Simulation summary

β-gallia in C2/m, (Zr_{Ga}–O_{i}) defect complex, charge +1, on the Ga site with 6 O at 1.94 to 2.07 Å and the O site with 3 Ga at 1.84 to 1.94 Å / r2SCAN / O Bader charge (one atom, 4.8 Å from the defect center): -1.30 e
bixbyite yttrium(III) oxide, (Al_{Y}–Si_{Y}) defect complex, charge +1, on the Y site with 6 O at 2.28 Å and the Y site with 6 O at 2.25 to 2.33 Å / r2SCAN / O Bader charge (one atom, 3.8 Å from the defect center): -1.54 e / average net Bader charge of 2 yttrium atoms at a distance of 4.6 Å from the defect centre: 2.20 e / Y Bader charge (one atom, 5.2 Å from the defect center): 2.19 e / Y Bader charge (one atom, 5.3 Å from the defect center): 2.20 e
clean monoclinic HfO2(001) surface, surface O atom (bonded to 2 Hf, and to Si of the adsorbate; 0.3 Å above the adsorbate-free surface's top heavy atom) beside reacted SiCl4 (split into Cl3Si (on Hf and O) and Cl (on Hf)), coverage 0.95 per nm² / r²SCAN on r²SCAN+rVV10 geometries (remark: the surface is metastable, as it has a lower form; includes a rearrangement of the slab; other products may be lower) / ground-state partial charge on O from Bader analysis: -1.51 e / QTAIM charge of O in the presence of the core hole, including the hole's charge: -0.89 e
tetragonal zirconium orthosilicate in I41/amd, (F_{O}–Y_{Zr}) defect complex, charge 0, atom: O with 1 Si at 1.61 Å, 1 Zr at 2.20 Å and 1 Y at 2.22 Å, 2.2 Å from the defect / r2SCAN / ground-state q_Bader(O): -1.50 e / change in O Bader charge relative to the perfect crystal: -0.02 e
zircon-type hafnium orthosilicate, (Si_{Hf}–Ti_{Hf}) defect complex, charge 0 / r2SCAN / average net Bader charge of 2 oxygen atoms at a distance of 2.8 Å from the defect centre: -1.46 e / partial charge q from Bader analysis of one O atom 3.2 Å away from the defect center, the lower in signed value of 2 types there: -1.55 e / net Bader charge of one oxygen atom located 3.2 Å from the center of the defect, for the higher-valued of 2 kinds of site there: -1.47 e / O Bader charge (one atom, 3.3 Å from the defect center): -1.58 e / Si Bader charge (one atom, 3.5 Å from the defect center): 3.18 e / O Bader charge (one atom, 3.5 Å from the defect center): -1.58 e
bare cubic TaN(100), distorted, O atom (bonded to C, and to Ta of the surface; one of 4 alike) of intact adsorbed dicobalt hexacarbonyl tert-butylacetylene, coverage 0.65 per nm² / r²SCAN on r²SCAN+rVV10 geometries (remark: the thin slab distorts; the surface is metastable, as it has a lower form; a lower magnetic state wasn't used; partly dissociated, with a bond stretched by over 18%) / ground-state partial charge on O from Bader analysis: -1.22 e / QTAIM charge of O in the presence of the core hole, including the hole's charge: -0.76 e / adsorbate Bader electron gain in the core-hole state (overstates charge transfer): 0.73 / max–min spread in initial-state O 1s chemical shifts among like atoms: 0.06 eV
hydroxyl-terminated hexagonal La2O3(0001) with a surface OH density of 10.0 nm⁻², O atom (bonded to H and C, and to La of the surface; donating an H bond to O) of intact adsorbed HCOOH, coverage 0.83 per nm² / r²SCAN on r²SCAN+rVV10 geometries (remark: one of several forms of this termination; the surface is metastable, as it has a lower form; at best metastable, as a reacted form is lower; a bond of the surface opens; a little less sure, as it converged slowly) / QTAIM charge of O in the presence of the core hole, including the hole's charge: -0.77 e / adsorbate Bader electron gain in the core-hole state (overstates charge transfer): 0.28
hydroxylated (-111) surface of monoclinic ZrO2 with 4.5 bridging OH groups per nm², surface O atom (bonded to 3 Zr, and to Hf of the adsorbate; 1.0 Å below the adsorbate-free surface's top heavy atom) beside the adsorbed product of the step O-Hf(NMe2)3* + H2O → O-Hf(NMe2)2(OH)* + HNMe2 (earlier: Hf(NMe2)4 binds at O-H and loses NMe2 as HNMe2), coverage 0.75 per nm² / r²SCAN on r²SCAN+rVV10 geometries (remark: the product may have lower forms) / ground-state partial charge on O from Bader analysis: -1.36 e / QTAIM charge of O in the presence of the core hole, including the hole's charge: -0.84 e